When the S-decorated V_O near the interface between amorphous Al2O3 and the (-201) face of β-Ga2O3 (at a depth of 1.1 Å inside the β-Ga2O3, measured from interface 1) is calculated with HISS (remark: one site in one model; not checked against measurements), the passivation reaction energy (negative if exothermic) exchanging atoms with orthorhombic S8 (Fermi level at mid-gap of β-Ga2O3) is 0.75 eV and the passivation reaction energy (negative if exothermic) from H2S, releasing H2 (Fermi level at mid-gap of β-Ga2O3) is 1.25 eV.